Calculated properties

Calculations on the cleavage of the Sn–O bond by HCl in water for the SnF$_{3}$-OSn(OH)$_{3}$ cluster model of SnO$_{2}$ (via initial addition of the incoming ligand to the metal, 1 M etchant as a preformed complex, 3 added explicit waters) with LC-ωPBE-D3(BJ)/SMD//B3LYP-D4 (remark: this method missed its lab check; the metal has fewer neighbors than in many solids, so may react far more easily than its film; the metal may hold too few waters; ωB97M-V's barriers on metals are below measured ones; forms with a further bridge, which can be much lower, were left out) yield a Gibbs energy barrier at 25 °C (largest rise from the reactants or any minimum reached first) of 68.6 kJ/mol and a log10 of the Eyring rate per bond in s⁻¹ (25 °C, 1 mol/L of preassociated etchant) of 0.8.
Calculations on the etch step (*Ge)2(*GeBr)GeBr + HCl(g) → (*Ge)2GeBrCl + *GeHBr (HCl breaking the Ge-Ge dimer bond) on Ge(100)-(2×1), with one Br on each dimer atom (1.28 nm² cell) with r2SCAN+rVV10 (remark: its k-points omit Γ, so the gap may be too wide) yield a theoretical gap of the thin slab with its surface states (before the step) of 1.26 eV, a theoretical gap of the thin slab with its surface states (at the transition state) of 0.98 eV and a theoretical gap of the thin slab with its surface states (with the products adsorbed) of 1.27 eV.
With rev-vdW-DF2, we obtain for AlH(CH3)2 adsorbed on Al-terminated RuAl(100) precovered with 2.5 Me-amd per nm² (1.61 nm² cell, Me-amd: N,N'-dimethylacetamidinate) (remark: this method missed its lab check on clean surfaces; the clean surface's cell may differ in width) a change in adsorption energy from the clean surface (positive if weaker) of 0.27 eV.
Calculations on the aqueous conversion of [Cd(C2HO4)(H2O)5]⁺ (octahedral, singlet, ligand bound by 1 carboxyl O, protonated at carboxyl O) to [Cd(C2HO4)(H2O)6]⁺ (capped trigonal prismatic, singlet, ligand bound by 1 carboxyl O, protonated at carboxyl O) (balanced by liquid water; ligand, in any protonation state: oxalate) with ωB97M-V/SMD//B3LYP-D4 with 12 explicit outer waters and a learned potential's vibrations (remark: not checked against measurements; unsure by about 10 kJ/mol) yield a standard Gibbs energy change at 25 °C of 12.0 kJ/mol.
Calculations on the gas-phase dissociative ionization e⁻ + Ti(tBu)(OMe)3 → Ti(OMe)3 + tBu⁺ + 2 e⁻ with B2GP-PLYP-D3(BJ)//ωB97X-D3(BJ) (remark: not checked against measurements) yield a thermochemical threshold energy at 0 K of 8.92 eV.
With HSE06, we obtain for an N atom (bonded to 3 Si at 1.74 to 1.82 Å; 3.4 Å from the defect's centre; 0.7 Å into the amorphous Si3N4 from the interface) at an N vacancy (charge -1; 1.2 Å into the amorphous Si3N4 from the interface) in a stack of Si3N4 on Si(111) (remark: one small model of the interface) an intrinsic-atomic-orbital (IAO) charge of N (ground state) of -1.09 e.
With ωB97X-D3(BJ), we obtain for gaseous CoCp(CO)(CNMe)⁺ (doublet, cation of: carbonyl(cyclopentadienyl)(methyl isocyanide)cobalt) a zero-point energy of 3.887 eV.
With rev-vdW-DF2, we obtain for SiClN(CH$_{3}$)$_{2}$* → SiN(CH$_{3}$)$_{2}$* + Cl* on the Ni/Si-terminated NiSi(010) surface (lattice parameters b < a < c) (remark: not checked against measurements) a reaction energy (each species adsorbed separately) of 0.09 eV.